Computed values

low-cristobalite SiO₂(101) (single-silanol coverage: 4.9 nm⁻²), band of the Si-O stretch of OH bonded to Hf and Si (one mode per cell) at the reacting site after the step O-Hf(OMe)3* → O-HfH(OMe)2* + H2C=O (earlier: Hf(OMe)4 monomer binds at O-H and loses OMe as MeOH), 1.6 nm² cell / r2SCAN+rVV10 (remark: the product may have lower forms) / ⟨d⟩ of the stretching bonds: 1.673 angstrom / Cartesian interatomic force constant along the bond: 19.4 eV/Å²